First-principles data

Task: estimate the HISS result for Heusler ZrPd2Sn.
Answer: density of electronic states g(E) within roughly 0.4 eV on either side of the Fermi level 0.290 states/eV per atom

Q: What does BLYP give for a neutral Ta vacancy (Vac_Ta) (site 3 of 3) in tantalum titanium vanadium carbide (Ta3TiV2C6) [P3m1] (calculated in a cell of 48 atoms)?
A: The density of electronic states g(E) within roughly 0.4 eV on either side of the Fermi level is 0.365 states/eV per atom.